amorphous In-Zn-O with In:Zn = 1:2, Zn atom (neighbours O at 1.93, 1.99 and 2.02 Å; nearest metal In at 2.80 Å; 1.91 Å from the defect) at an O vacancy (charge +1; the missing O was bonded to 4 Zn; nearest metals Zn at 1.9 Å, Zn at 1.9 Å, Zn at 2.0 Å, Zn at 2.4 Å and Zn at 3.4 Å) by LAK on r²SCAN geometries (remark: a learned potential made the glass; it may ionize in a larger cell; this form is never the stable one in HSE06) → atomic s spin population ρs in the PAW sphere 0.023 electrons, p component of the local spin magnetization in the PAW sphere 0.023 electrons, local d spin magnetization in the PAW sphere 0.007 electrons
isolated neutral Ag–Bi diatomic system, lowest-lying state found, measured from the free-atom dissociation limit by scalar-relativistic LDA (remark: not checked against measurements; lacks spin-orbit coupling, which matters here) → pair potential V(r) at r = 1.2 Å 138.5 eV, pair potential V(r) at r = 1.3 Å 89.24 eV, pair potential V(r) at r = 1.4 Å 57.04 eV, pair potential V(r) at r = 1.5 Å 35.97 eV, pair potential V(r) at r = 1.6 Å 22.29 eV, pair potential V(r) at r = 1.8 Å 7.576 eV
oxygen vacancy with incorporated hydrogen near the interface of amorphous SiO2 on amorphous InGaZnO4, model 2, at a depth of 6.6 Å in amorphous InGaZnO4 from interface 1 by HSE06 (remark: one site in one model; a nearby site is lower; a lower state of another sort isn't counted; a lower structure may be missing; the passivant doesn't stay bonded at the defect; includes a wider rearrangement of the stack; its depth differs with its charge; not checked against measurements) → energy released on binding a free H atom, with the Fermi level at the valence-band maximum of amorphous InGaZnO4 7.09 eV, dissociation energy for release of a free H atom, EF at midgap of a-InGaZnO4 5.77 eV
transition state for the gas-phase silylation reaction NbCl5 + SiH2Cl2 → Nb(SiHCl2)Cl4 + HCl, along the singlet reaction coordinate by ωB97X-D3(BJ) → absolute frequency of the imaginary mode 335 cm⁻¹, Nb···H separation in the additional bonding contact between the reactants 2.09 Å, MBO(Nb–H) for the additional bond between reactants 1 and 2 0.14, Nb···Cl separation in the additional bonding contact between the reactants 2.95 Å, MBO(Nb–Cl) for the additional bond between reactants 1 and 2 0.27, Hirshfeld fragment charge (first reactant) -0.08 e
a single Mo adatom on two layers of pseudomorphic Nb on W(110) by r²SCAN+rVV10 (remark: not checked against measurements; the added element's arrangement is assumed) → adatom migration barrier for hopping in the most favorable direction 0.236 eV
otherwise unpassivated Si(001)-(2×1), reaction AsH2* → AsH* + H* (decomposition of an adsorbed fragment; the group's H moves to a surface Si atom that is bonded to its site, and its As atom bonds to a surface Si atom that is bonded to its site) at neighbouring atoms of two dimers in one row (Si-AsH2 and Si-H), A = 2.36 nm² per surface cell by rev-vdW-DF2//r²SCAN+rVV10 (remark: not checked against measurements; a state with two lone dangling bonds may have a lower, spin-polarized form; the reference surface isn't in its lowest form) → reaction energy -0.37 eV
[1-10] symmetric tilt grain boundary Σ19(331) in bcc niobium by PBEsol (remark: not checked against measurements; the work of separation may be too high; may not be converged; may depend on the cell's size) → interfacial work of separation 3.87 J m-2
tantalum at the Σ9 (114)[1-10] symmetric tilt grain boundary in bcc molybdenum, solute concentration at the boundary of 1 atom/0.84 nm² by r2SCAN (remark: not checked against measurements) → E(solute at its most stable site on either fracture surface) − E(solute on a substitutional site in bulk Mo) 0.05 eV